First-principles data

## bare monoclinic-phase HfO2 (-111) substrate, surface Hf atom (bonded to 6 O, and to N of the adsorbate; 0.8 Å below the adsorbate-free surface's top heavy atom; one of 2 alike) beside intact adsorbed SiH2(NHtBu)2, 0.76 nm⁻² coverage
r²SCAN on r²SCAN+rVV10 geometries results
remark: at best metastable, as a reacted form is lower
Bader charge of Hf (ground state): 2.62 e
Bader charge of Hf (with the core hole, counting its charge): 2.74 e
range of the initial-state Hf 4f7/2 shifts over the like atoms (highest less lowest): 0.12 eV